Computed values

Formula & Space group & Case & Method & Computed band gap [eV] \\
\hline
AlB2N3 & Imm2, orthorhombic & +1% (010) biaxial strain & LDA & 3.09 \\